Simulation summary

Crystal & Space group & System & Theory & Remark & Result & lab value \\
\hline
HgKRbSb & No. 186 & - & DFT (r2SCAN) & - & calculated band gap E$_{g}$ 0.0 eV & - \\
GaZnAgSe$_{3}$ & No. 8 & +1% uniaxial deformation along [010] & HSEsol & - & calculated band gap E$_{g}$ 1.0 eV & - \\
Zn$_{3}$Au$_{8}$ & No. 12 & - & optB86b-vdW & - & calculated band gap E$_{g}$ 0.0 eV & - \\
In$_{7}$Pt & No. 225 & - & DFT (r2SCAN) & - & density 8.898 g/cm3; mean NN distance 3.206 angstrom; a-axis length 9.068 angstrom; average nearest-neighbor distance at the 12-coordinate In site 3.206 angstrom & - \\
Ti2HfMoSe8 & Cm & - & r²SCAN+rVV10 & - & E$_{form}$ -1.0 eV/atom & - \\
CClN & No. 59 & pressurized to 1.5 GPa & rVV10 & doubtful & hole effective mass m$_{h}$* harmonically averaged over directions 2.397 m_e & - \\
C$_{4}$H$_{3}$RuO$_{4}$P & No. 9 & - & r²SCAN+D3(BJ) & - & E$_{form}$ -0.5 eV/atom & - \\
Na3SbO4 & I-43m & - & PBEsol+D3(BJ) & - & E$_{form}$ -1.6 eV/atom & Na3SbO4 (phase not stated): formation enthalpy = -352 kcal/mol (298 K) \\